Relaxed structures from a DFT study of one Ar atom on free-standing monolayer 1H-WS2 with a vacancy of one W and three of its S neighbours (cut from the upper face)

They can include metastable forms, forms that only their symmetry keeps from distorting, and reference structures, such as a clean host or a free molecule. Many lattices were held, and may come from another functional. Learned potentials proposed many of the starting structures, and made any amorphous part.

A sheet (51 S and 26 W atoms), relaxed in r2SCAN+rVV10:
77
Lattice="14.2861 8.2481 0 -14.2861 8.2481 0 0 0 17" pbc="T T F"
S -3.176 1.834 6.881
S -1.608 4.615 6.899
S 1.633 4.591 6.932
S 9.486 7.333 6.899
S -3.159 12.786 6.933
S -7.957 4.594 7.016
S -4.779 4.572 6.989
S 4.768 4.58 6.98
S -9.555 7.323 6.991
S -6.357 7.318 6.994
S -3.186 7.335 6.976
S 0.006 7.34 6.967
S 3.186 7.346 6.98
S 6.341 7.34 6.976
S -11.107 10.031 6.952
S -7.938 10.075 6.982
S -4.768 10.064 6.981
S -1.582 10.077 6.98
S 1.592 10.085 6.982
S 4.769 10.095 6.994
S 7.937 10.101 6.989
S -6.354 12.821 6.967
S 0.046 12.852 6.952
S 3.167 12.862 6.991
S 0.064 1.608 7.334
S -1.359 15.638 7.337
W -1.574 2.788 8.377
W 11.085 8.218 8.377
W -4.721 2.726 8.524
W 4.755 2.745 8.535
W 1.626 2.806 8.469
W -3.172 5.496 8.528
W 0.006 5.478 8.497
W 3.182 5.512 8.539
W 6.354 5.504 8.53
W -7.943 8.245 8.544
W -4.767 8.24 8.549
W -1.589 8.242 8.53
W 1.592 8.249 8.537
W 7.941 8.247 8.528
W 4.767 8.256 8.549
W -6.348 10.993 8.537
W -3.182 10.985 8.54
W 0 11.005 8.535
W 3.175 11.004 8.544
W -1.617 13.685 8.469
W -4.741 13.752 8.498
W -9.56 5.519 8.565
W -6.351 5.494 8.562
W -11.108 8.266 8.553
W 6.353 11.002 8.562
W 1.574 13.734 8.554
S -13.111 7.57 9.407
S -2.978 1.72 10.01
S -1.558 4.519 10.036
S 9.594 7.339 10.036
S 3.099 1.849 10.093
S -7.951 4.591 10.119
S -4.735 4.552 10.095
S 1.565 4.574 10.077
S 4.77 4.582 10.094
S 7.96 4.598 10.074
S -6.355 7.33 10.115
S -3.167 7.317 10.098
S -0.001 7.304 10.074
S 3.175 7.336 10.104
S 6.366 7.333 10.098
S -9.57 7.379 10.116
S -7.943 10.088 10.096
S -4.765 10.078 10.105
S -1.583 10.074 10.094
S 1.579 10.082 10.096
S 4.761 10.087 10.115
S 7.977 10.073 10.095
S 3.111 12.847 10.117
S -3.179 12.854 10.077
S -0.051 12.887 10.094

A sheet (1 Ar, 51 S and 26 W atoms), relaxed in r2SCAN+rVV10:
78
Lattice="14.2861 8.2481 0 -14.2861 8.2481 0 0 0 17" pbc="T T F"
S -1.612 4.599 5.847
S 9.48 7.317 5.848
S 11.104 10.066 5.828
S -4.783 4.558 5.939
S 1.629 4.575 5.881
S 4.764 4.564 5.93
S -9.56 7.308 5.943
S -6.361 7.303 5.945
S -3.19 7.32 5.926
S 0.002 7.324 5.917
S 3.182 7.33 5.93
S 6.336 7.324 5.925
S -11.109 10.016 5.902
S -4.772 10.049 5.931
S -7.941 10.058 5.933
S -1.586 10.062 5.931
S 1.587 10.069 5.933
S 4.765 10.079 5.945
S 7.932 10.085 5.939
S -6.358 12.805 5.917
S -3.165 12.771 5.882
S 0.04 12.835 5.902
S 3.162 12.846 5.942
S 6.325 12.827 5.967
S 0.06 1.59 6.291
S -1.37 15.619 6.28
W -1.58 2.772 7.325
W 11.079 8.202 7.326
W 1.626 2.791 7.419
W 0.002 5.461 7.448
W -4.746 13.737 7.448
W -1.622 13.67 7.419
W -6.355 5.478 7.513
W -3.175 5.48 7.478
W 3.177 5.496 7.49
W 6.35 5.488 7.481
W -7.946 8.229 7.496
W -4.77 8.224 7.5
W -1.593 8.226 7.481
W 1.588 8.233 7.488
W 4.762 8.24 7.499
W 7.936 8.231 7.478
W -11.113 8.254 7.506
W -9.534 10.978 7.485
W -6.351 10.978 7.488
W -3.187 10.97 7.491
W -0.005 10.99 7.486
W 3.17 10.988 7.495
W 6.349 10.986 7.512
W 9.561 10.958 7.473
W 1.567 13.719 7.504
W 4.721 13.752 7.516
S 1.168 15.803 8.356
S 3.1 1.836 9.045
S -4.738 4.536 9.046
S -1.562 4.501 8.987
S 1.561 4.558 9.028
S 4.766 4.566 9.044
S -3.171 7.301 9.049
S -0.006 7.287 9.025
S 6.361 7.317 9.049
S 9.589 7.323 8.987
S 11.299 9.955 8.957
S -7.946 10.072 9.047
S -1.588 10.059 9.045
S 1.574 10.066 9.047
S 7.973 10.057 9.046
S -6.33 12.83 9.025
S -3.184 12.839 9.028
S -0.057 12.872 9.045
S -6.358 7.314 9.067
S 3.171 7.319 9.056
S -9.575 7.363 9.069
S -4.769 10.063 9.056
S 4.757 10.071 9.066
S 3.105 12.831 9.068
S 6.33 12.823 9.07
Ar 0.033 1.685 11.172

A sheet (1 Ar, 51 S and 26 W atoms), relaxed in r2SCAN+rVV10:
78
Lattice="14.2861 8.2481 0 -14.2861 8.2481 0 0 0 17" pbc="T T F"
S 7.964 4.604 5.842
S 6.366 7.343 5.844
S 9.582 7.393 5.844
S -4.749 10.1 5.846
S -3.099 12.861 5.845
S -3.09 1.865 5.868
S 1.568 4.532 5.924
S -7.95 4.611 5.889
S -4.759 4.596 5.869
S -1.554 4.588 5.886
S 4.745 4.565 5.864
S -6.355 7.345 5.864
S -3.164 7.349 5.858
S 0.012 7.317 5.888
S 3.177 7.331 5.862
S -9.583 7.35 5.926
S -7.966 10.085 5.865
S -1.568 10.097 5.867
S 1.594 10.089 5.869
S 4.776 10.094 5.857
S 7.953 10.102 5.866
S 0.064 12.9 5.87
S 3.19 12.869 5.887
S 2.991 1.733 5.953
S 13.125 7.585 6.564
W 4.732 2.739 7.436
W -4.745 2.76 7.428
W -6.344 5.517 7.433
W -3.171 5.526 7.424
W 3.182 5.509 7.432
W 6.361 5.507 7.398
W 9.572 5.534 7.397
W -7.93 8.26 7.434
W -4.756 8.269 7.413
W -1.581 8.262 7.426
W 1.6 8.256 7.431
W 4.777 8.254 7.411
W 7.953 8.258 7.417
W 11.118 8.284 7.409
W -6.342 11.014 7.399
W -3.164 11.018 7.418
W 0.011 11.019 7.429
W 3.193 10.999 7.423
W 6.358 11.007 7.426
W -1.56 13.746 7.41
W -1.617 2.82 7.495
W -9.534 5.517 7.466
W 0.005 5.491 7.465
W 1.628 13.698 7.496
W 1.585 2.802 7.584
W -11.074 8.23 7.585
S -0.051 1.623 8.626
S 1.373 15.651 8.63
S 7.967 4.607 8.944
S -7.922 4.586 8.997
S -4.757 4.594 8.983
S -1.622 4.605 9.032
S 4.789 4.586 8.97
S 3.197 7.348 8.984
S 6.367 7.331 8.966
S 9.565 7.338 8.971
S -6.33 7.354 8.987
S -3.175 7.359 8.982
S 0.006 7.354 8.996
S 11.115 10.047 9.011
S -7.927 10.114 8.972
S -4.76 10.108 8.968
S -1.582 10.099 8.981
S 1.593 10.09 8.983
S 4.779 10.077 8.981
S 7.948 10.088 8.98
S 3.171 12.799 9.033
S -3.156 12.875 8.973
S -0.034 12.862 9.013
S 3.188 1.848 9.081
S 1.62 4.628 9.062
S -9.474 7.347 9.064
Ar 12.729 7.409 11.158

A sheet (1 Ar, 51 S and 26 W atoms), relaxed in r2SCAN+rVV10:
78
Lattice="14.2861 8.2481 0 -14.2861 8.2481 0 0 0 17" pbc="T T F"
S -1.611 4.601 5.829
S 9.481 7.319 5.83
S 11.105 10.068 5.81
S -4.782 4.559 5.92
S 1.63 4.576 5.862
S 4.765 4.566 5.911
S -9.559 7.31 5.923
S -6.36 7.305 5.926
S -3.189 7.322 5.907
S 0.003 7.325 5.899
S 3.183 7.331 5.912
S 6.337 7.326 5.907
S -11.109 10.018 5.883
S -7.939 10.06 5.914
S -4.771 10.05 5.913
S -1.585 10.063 5.912
S 1.588 10.071 5.914
S 4.766 10.08 5.926
S 7.933 10.086 5.92
S -6.357 12.807 5.898
S -3.163 12.772 5.863
S 0.041 12.837 5.883
S 3.163 12.847 5.922
S 6.326 12.828 5.948
S 0.06 1.591 6.272
S -1.368 15.621 6.261
W -1.579 2.774 7.306
W 11.081 8.203 7.307
W 1.626 2.792 7.4
W 0.003 5.462 7.429
W -4.745 13.738 7.429
W -1.621 13.671 7.4
W -6.354 5.48 7.494
W -3.174 5.482 7.459
W 3.178 5.497 7.471
W 6.351 5.49 7.462
W -7.945 8.231 7.477
W -4.769 8.226 7.481
W -1.592 8.228 7.462
W 1.589 8.234 7.469
W 4.763 8.242 7.48
W 7.937 8.233 7.459
W -11.112 8.255 7.486
W -9.532 10.98 7.466
W -6.35 10.979 7.469
W -3.185 10.972 7.472
W -0.004 10.991 7.466
W 3.171 10.99 7.476
W 6.35 10.987 7.493
W 9.562 10.96 7.455
W 1.568 13.72 7.485
W 4.722 13.754 7.497
S 1.168 15.805 8.335
S 11.301 9.955 8.939
S 3.101 1.838 9.025
S -4.737 4.538 9.027
S -1.562 4.503 8.968
S 1.562 4.559 9.009
S 4.766 4.568 9.025
S -6.357 7.316 9.048
S -3.17 7.303 9.03
S -0.005 7.288 9.006
S 3.172 7.321 9.037
S 6.362 7.319 9.03
S 9.59 7.325 8.968
S -9.574 7.365 9.049
S -7.945 10.074 9.028
S -4.768 10.065 9.038
S -1.586 10.061 9.026
S 1.575 10.068 9.028
S 4.758 10.072 9.047
S 7.973 10.059 9.027
S -6.329 12.832 9.006
S -3.183 12.841 9.009
S 3.106 12.833 9.049
S -0.056 12.873 9.025
S 6.331 12.825 9.051
Ar 0.055 1.758 11.19

A sheet (1 Ar, 51 S and 26 W atoms), relaxed in r2SCAN+rVV10:
78
Lattice="14.2861 8.2481 0 -14.2861 8.2481 0 0 0 17" pbc="T T F"
Ar -12.698 7.339 5.816
S -3.178 1.835 7.943
S -1.61 4.616 7.962
S 1.631 4.592 7.996
S 4.766 4.581 8.045
S -3.188 7.337 8.04
S 0.004 7.341 8.032
S 3.184 7.346 8.046
S 6.339 7.341 8.04
S 9.484 7.334 7.962
S -11.107 10.034 8.017
S -7.94 10.077 8.048
S -4.77 10.066 8.046
S -1.584 10.078 8.045
S 1.59 10.086 8.048
S -6.355 12.822 8.031
S -3.161 12.787 7.996
S 0.044 12.85 8.017
S -7.96 4.596 8.081
S -4.781 4.574 8.053
S -9.558 7.326 8.057
S -6.359 7.32 8.059
S 4.767 10.095 8.059
S 7.934 10.102 8.053
S 3.163 12.863 8.057
S 0.062 1.609 8.398
S -1.363 15.637 8.396
W -1.576 2.788 9.44
W 11.084 8.219 9.439
W 1.625 2.806 9.533
W -1.618 13.686 9.533
W -4.723 2.727 9.587
W 4.754 2.747 9.601
W -9.563 5.521 9.63
W -6.353 5.495 9.626
W -3.173 5.496 9.592
W 0.004 5.478 9.562
W 3.18 5.513 9.605
W 6.353 5.505 9.595
W -7.944 8.246 9.61
W -4.768 8.241 9.614
W -1.591 8.242 9.595
W 1.59 8.249 9.602
W 7.94 8.248 9.592
W -11.11 8.271 9.62
W 4.765 8.257 9.614
W -6.349 10.995 9.602
W -3.184 10.986 9.605
W -0.002 11.006 9.601
W 3.173 11.005 9.61
W 6.351 11.003 9.626
W 1.568 13.734 9.62
W -4.742 13.754 9.562
S -13.116 7.572 10.467
S -2.982 1.722 11.071
S -1.56 4.518 11.1
S 1.562 4.575 11.142
S 7.959 4.599 11.139
S -0.003 7.304 11.139
S 9.593 7.34 11.1
S -3.181 12.856 11.141
S 3.098 1.852 11.161
S -7.954 4.592 11.184
S -4.737 4.553 11.159
S 4.768 4.584 11.16
S -6.356 7.331 11.18
S -3.169 7.317 11.163
S 3.173 7.336 11.171
S 6.365 7.334 11.163
S -9.572 7.381 11.183
S -7.944 10.089 11.162
S -4.767 10.08 11.17
S -1.586 10.075 11.16
S 1.577 10.083 11.162
S 4.76 10.088 11.18
S 7.975 10.074 11.159
S 3.108 12.848 11.183
S -0.055 12.887 11.16
